Task: estimate the r2SCAN+rVV10, for the best-conducting or the mean polarisation result for Cu₅Rb₃Se₅ (space group P4/nmm).
Answer: lowest plasmon resonance energy (max-conductivity or avg. polarization) 1.26 eV

Task: estimate the r²SCAN result for CoRu3Sb9Te3 (space group R3).
Answer: elastic shear modulus 64 GPa and modulus of elasticity in tension 156 GPa

Q: What does r²SCAN give for CsO₃SbSr (space group P3)?
A: The average volume per atom is 22.3 Å3/atom.

Task: estimate the r2SCAN+rVV10 result for the (100) surface of Cd2GaSbS2 (space group Cmc21).
Answer: ionization potential 5.32 eV

Q: What does HSE06 give for B₂O₉Sb₄ (space group P2₁2₁2)?
A: The average volume per atom is 21.2 Å3/atom.

Q: What does r²SCAN give for Ga₁₉P₄Sb₁₅ (space group R3)?
A: The E_form is -0.27 eV atom⁻¹.

Q: What does r2SCAN+rVV10, averaged at 300 K give for Bi2HfO4Se (space group P21/c)?
A: The direction-averaged hole mass is 0.85 mₑ.

Task: estimate the r2SCAN+rVV10 result for YGe3 (space group Cmcm).
Answer: B_0 83 GPa

Task: estimate the r²SCAN result for ScTiH3 (space group P4/nmm).
Answer: root-mean-square band velocity at E_F 3.70 10⁵ m/s, a-axis plasma energy ħω_p 4.20 eV, intraband plasma frequency for b-axis polarisation 4.20 eV and intraband plasma frequency for c-axis polarisation 1.68 eV

Q: What does r²SCAN give for a (1 0 0)-oriented Dy₂Ni₂PbSb surface (space group P4̄m2) (ISPIN = 1)?
A: The E_surf is 1.26 J/m^2.

Q: What does r²SCAN give for a (123̄2)-oriented Y₂Zn₁₇ surface (space group R3̄m)?
A: The E_surf is 1.28 J/m^2.

Q: What does PBEsol give for Na2TlW2Mo2O12 (space group P42/nnm)?
A: The E_form is -2.01 eV atom⁻¹.